4H-SiC (P63mc), carbon–silicon divacancy (Vac_{C}–Vac_{Si}), 4H polytype, charge -3, spin 1/2, on the hexagonal site of C and the quasi-cubic site of Si, about Cs symmetry, nucleus: C with 4 Si at 1.87 to 1.90 Å, 4.82 Å from the atom with the most spin, mean of 2 alike; DD-PBE0 on HSE06 geometries; isotropic ¹³C hyperfine coupling a 28.0 MHz; axial ¹³C hyperfine coupling b (A∥ = a + 2b) 3.01 MHz; net spin on the atom (in its Voronoi cell) 0.035 electrons
freestanding (-111)-oriented monoclinic ZrO2 (P21/c) thin film with a thickness of 5 cation layers, adsorbate density 4 H2O/44 Å² on each face; one-shot HSE06 on r²SCAN+rVV10 orbitals and geometries (remark: this method missed its lab check; some molecules are loosely bound and turn easily; sensitive to the arrangement of H; the k-mesh can miss a band edge); ionisation energy (from the bulk band edge, mean of both faces) 6.29 eV
oxygen vacancy in amorphous indium–gallium–zinc oxide (In:Ga:Zn atomic ratio 3:1:1), number of atoms: 168, sample index: 1; HSE06 hybrid DFT (remark: a learned potential made the glass; not checked against measurements; the RPA puts such levels lower in energy); transition level below conduction band (+2/0, between each charge's most stable site) -0.44 eV
H-passivated Si(110) with a single H bonded to every outermost Si atom, reaction PH2(tBu) → PH(tBu)* + H* (opening one of the surface's Si-Si bonds; PH2(tBu) = (tert-butyl)phosphine), in-plane cell area 1.25 nm²; HSE06-D3(BJ)//r²SCAN+rVV10 (remark: not checked against measurements); reaction energy (from the separated reactants to the adsorbed products) 0.05 eV
ZrCl (R-3m), r2SCAN-relaxed structure; HSE06 + Boltzmann transport with a constant relaxation time (remark: the same calculation in r2SCAN missed its lab check on Hall coefficients for a constant mean free path; without dispersion, so weakly bound layers or chains may lie too far apart; the lattice has imaginary phonons at 295 K in one or more functionals; the mean Hall coefficient's sign depends on the scattering that is assumed; so anisotropic that a polycrystal's value can lie far from the mean; numerically unsure, as it hardly conducts in one direction); ordinary weak-field Hall coefficient at 295 K (negative if electron-like) (field along a) -105 ×10⁻¹⁰ m³/C; ordinary weak-field Hall coefficient at 295 K (negative if electron-like) (field along c) 91.7 ×10⁻¹⁰ m³/C; ordinary weak-field Hall coefficient at 295 K (negative if electron-like) (averaged over directions) -39.3 ×10⁻¹⁰ m³/C
amorphous TiO2 surface bearing 4.1 OH groups per nm², reaction O-H* + Hf(NMe2)4 → O-Hf(NMe2)3* + HNMe2 (Hf(NMe2)4 = tetrakis(dimethylamido)hafnium) at a full inhibitor layer of pyridine (bound by pyridine + H* → C5H6N*; 1.4 per nm²), in-plane cell area 1.46 nm², pressure of the gas 10 Pa; transition-state theory on rev-vdW-DF2//r²SCAN+rVV10 (remark: not checked against measurements; from a constrained structure, not a true saddle; includes a rearrangement of the surface; one patch of a glass that a learned potential made; the reference layer relaxed to a lower form; with estimated vibrations); log10 of the reverse rate constant in s⁻¹ (250 °C) 4.0
the gas-phase reaction LuF3 → LuF2 + F; a collision-limit estimate on PBE0-D3(BJ) (remark: not checked against measurements); log10 of an upper bound on the high-pressure rate constant in s⁻¹ (200 °C) -50.0; log10 of an upper bound on the high-pressure rate constant in s⁻¹ (300 °C) -38.3; log10 of an upper bound on the high-pressure rate constant in s⁻¹ (400 °C) -30.1
junction of (110)-oriented bcc tungsten with (001)-oriented B20-phase CoSi, stacking from bottom to top, 8:3 coincidence cell, strain ≤ 1.9%, close-packed rows rotated by 10° from one crystal to the next; r2SCAN meta-GGA (remark: this method missed its lab check; an idealized interface); work of adhesion (between the lower W and the upper CoSi) 3.93 J/m²
AlN(0001) covered by 3/4 ML OH + 1/4 ML H2O at Al atop sites, band of the O-H stretch of hydrogen-bonded OH2 bonded to Al (the highest in wavenumber of 6 such; one mode per cell), 1.0 nm² per periodic cell; r²SCAN+rVV10 (remark: the slab has an unscreened polarization field); mean length of the stretching bonds 0.990 Å; hydrogen-bond length from H to O 1.90 Å
electron-impact cracking of GaClI2 gas to GaClI⁺ + I + 2e⁻; CCSD(T)//ωB97X-D3(BJ) (remark: not checked against measurements); thermochemical threshold energy at 0 K 10.51 eV
the gas-phase protolysis Rh(acac)3 + HCl → Rh(acac)2Cl + Hacac, Hacac: acetylacetone (enol), acac: acetylacetonate; transition-state theory with Eckart tunneling on r²SCAN-D4//ωB97X-D3(BJ) (remark: the same calculation in ωB97M-V missed its lab check on rates); log10 of the rate constant in cm³ molecule⁻¹ s⁻¹ (100 °C, high-pressure limit) -25.8; log10 of the rate constant in cm³ molecule⁻¹ s⁻¹ (200 °C, high-pressure limit) -23.1; log10 of the rate constant in cm³ molecule⁻¹ s⁻¹ (300 °C, high-pressure limit) -21.3; log10 of the rate constant in cm³ molecule⁻¹ s⁻¹ (400 °C, high-pressure limit) -20.1
C at the (10-11)[1-210] symmetric tilt grain boundary in hcp Ru, interstitial, 7.6 solute atoms per nm²; PBEsol + Landauer transport (remark: the same calculation in r2SCAN missed its lab check on pure metals' clean boundaries; the solute changed the boundary's structure; may not be converged); specific resistance added to the clean boundary's 0.397 fΩ m²; specific resistance 0.680 fΩ m²; mean electron reflection probability 52.3 %; Landauer conductance per area 0.7696 ×10¹⁵ S/m²
amorphous Ga-Zn oxide (Ga:Zn = 1:2), Ga atom (neighbours O at 1.83, 1.84 and 1.84 Å; H at 1.68 Å; nearest metal Zn at 3.01 Å; 1.68 Å from the defect) at an O vacancy holding one H (charge -1; as H on metal; the missing O was bonded to 2 Ga and 1 Zn; nearest metals Zn at 1.6 Å, Ga at 1.8 Å, Zn at 3.0 Å, Ga at 3.2 Å and Zn at 3.3 Å); LAK on r²SCAN geometries (remark: such values missed their lab check; a learned potential made the glass; metals trap two of the electrons, and in HSE06 such forms are almost never as stable as charge +1); quadrupole coupling C_Q of ⁷¹Ga 14.3 MHz; field-gradient asymmetry η 0.39
missing O atom near the interface of an Al2O3 film on GaN(0001), Ga-face (0001) GaN/a-Al2O3 interface 1, site 3.6 Å into the Al2O3, bonded to 3 Al; HSE06 hybrid DFT (remark: one site in one model; a lower structure may be missing; this method missed its lab check; includes rebonding); mass-weighted displacement ΔQ between the charge states (+2/0) 11.3 amu^½ Å
dissociation of adsorbed NH2 into adsorbed NH and H on the Co/Si-terminated CoSi(100) surface; RPBE//rev-vdW-DF2 (remark: not checked against measurements); reaction energy (each species adsorbed separately) 0.79 eV
the C40 TaSi2(0001) / 3.4 O atoms per nm² / C40 TaSi2(0001) junction, listed from the bottom up, close-packed rows parallel; LAK + Landauer transport (remark: the same calculation in r2SCAN missed its lab check on sharp joins of pure metals; an idealized interface); specific resistance 2.28 fΩ m²; mean electron reflection probability 43.5 %; Landauer conductance per area 0.1907 ×10¹⁵ S/m²
pristine Cu(111), ordered monolayer of the amine C8H19N (R-NH2 → RNH2*, R = octyl), grafting density 3.64 molecules/nm², 1 per simulation cell; optB88-vdW on rev-vdW-DF2 geometries (remark: not checked against measurements); reaction energy per molecule (from the uncoated surface and the gas, negative if favourable) -1.50 eV
multilayer WSe2 (layers: 5, stacking: AbA CaC AcA CbC BcB), site order: bottom to top, uppercase = anion; DFT-LDA (remark: not checked against measurements); mean electrostatic potential at layer 2's atoms minus layer 1's (from the bottom) 76.6 mV; mean electrostatic potential at layer 3's atoms minus layer 2's (from the bottom) -0.1 mV; mean electrostatic potential at layer 4's atoms minus layer 3's (from the bottom) -62.8 mV; mean electrostatic potential at layer 5's atoms minus layer 4's (from the bottom) -14.3 mV
zircon-type HfSiO4, fluorine–vacancy defect pair (F_{O}–Vac_{Hf}), charge -3, Cs symmetry, local vibrational mode: the only one, mainly a stretch of Si-F, in a phonon gap; HSE06 at r²SCAN's lattice (remark: its lab check passed, but had no case like this); harmonic wavenumber 838 cm-1
alpha-quartz SiO2, magnesium–hydrogen defect pair (Mg_{Si}–H_{i}), charge -1, atom: Mg with 4 O at 1.84 to 2.07 Å, part of the defect; HSE06 ΔSCF on r²SCAN geometries (remark: such values missed their lab check, which had only other elements; the frozen core may make Mg's shifts 10 to 20% too large); core-level Mg 2p binding-energy shift (relative to Mg on Si's site at charge -2) 1.84 eV
cleavage of the Si–O bond of Si(OSiH3)2(CH3)–OSiH3, a molecular model of a low-κ organosilicate dielectric, by a pair of HF molecules in water, reactants plus 3 explicit H2O, preformed etchant complex conc. 1 M, direct non-adduct route; LC-ωPBE-D3(BJ)/SMD//B3LYP-D4 (remark: this method missed its lab check); Gibbs energy of the reactant complex relative to the separated reactants (25 °C) 34.7 kJ/mol; Gibbs energy of the transition state relative to the separated reactants (Si-F forms, Si-O breaks and 5 H transfers, 25 °C) 77.8 kJ/mol; Gibbs energy of the product complex relative to the separated reactants (25 °C) 34.8 kJ/mol
CaRh2B2 (Fddd), r2SCAN-optimized geometry with lattice parameters a < b < c; r2SCAN meta-GGA; mean Fermi velocity 4.77 ×10⁵ m/s
K + Ba system (two neutral atoms in free space), lowest-energy state found, with respect to the isolated atoms; scalar-relativistic MP2 (remark: not checked against measurements); interaction energy (1.5 Å apart) 36.91 eV; interaction energy (1.6 Å apart) 27.05 eV; interaction energy (1.8 Å apart) 15.18 eV; interaction energy (2 Å apart) 8.708 eV; interaction energy (2.2 Å apart) 5.314 eV; interaction energy (2.4 Å apart) 3.493 eV
hexagonal La2O3, lanthanum vacancy defect, charge 0, spin 1/2, about C1 symmetry, nucleus: La with 7 O at 2.28 to 2.79 Å, 2.63 Å from the atom with the most spin; DD-PBE0 on HSE06 geometries (remark: a lower, rearranged state exists; the state is in doubt); net spin on the atom (in its Voronoi cell) -0.005 electrons